Computed values

Q: What does Stillinger-Weber (force field) give for ordered Zn₀.₅Cd₀.₅Se (R3m, #160)?
A: The bulk modulus is 60 GPa.

Q: What does DFT (r2SCAN) give for ordered RhAl₁.₅In₁.₅ (Pmc2₁, #26)?
A: The density of states within about 0.4 eV of the Fermi level is 0.337 states/eV per atom.

Task: estimate the DFT (r2SCAN) result for Cd2Be2SeTe3 (P3m1).
Answer: volume 27.2 Å³/atom

Task: estimate the DFT (LDA) result for PdS6Br2 (P-1).
Answer: electron effective mass 1.06 m_e

Q: What does DFT (PBEsol) give for B2 N8 Sc3 Y3 (R3m, #160) (remark: without LO-TO splitting)?
A: The highest zone-center phonon is 706 cm-1.

Q: What does hybrid DFT (HSE06) give for Ba2 Cd1 O6 W1 (Fm3̄m, #225) (cell parameters taken from Ba₂MnWO₆)?
A: The calculated smallest direct gap is 4.243 eV.

Q: What does CAM-B3LYP give for Br2 S2 Ti1 (C2/m, #12) (cell parameters taken from ZrS₂Br₂)?
A: The calculated smallest direct gap is 5.019 eV.

Q: What does DFT (PBEsol) give for Co1 Li2 Mn1 (P4/mmm, #123)?
A: The magnetic moment is 0.98 μB/atom.